Calculated properties

ZrB$_{2}$ [P6/mmm], Au$_\text{Zr}$, rich limits set by the pure elements or spontaneous vacancies, ignoring other compounds | optB86b-vdW on r²SCAN geometries (remark: not checked against measurements; may not be converged with the cell's size) | solution energy of Au under Zr-rich conditions, relative to bulk Au: 6.53 eV | solution energy of Au under B-rich conditions, relative to bulk Au: 3.37 eV
VN [P-6m2], Re on V's site | PBEsol on r²SCAN geometries (remark: not checked against measurements) | dissolution energy of Re with elemental bulk Re and V as reference states: 2.06 eV